First-principles data

Within DFT (PBEsol), a Te_B center in tantalum boride (Ta₃B₂) (space group P4/mbm, tetragonal) (1 in every 12 substituted) is found to have an average DOS within approximately ±0.4 eV of the Fermi level of 0.267 states/eV per atom.

Within r²SCAN+D3(BJ), a freestanding sheet of stibnite Sb₂S₃ (number of layers: 1) is found to have a mh* (harmonic average over directions) of 2.412 m₀.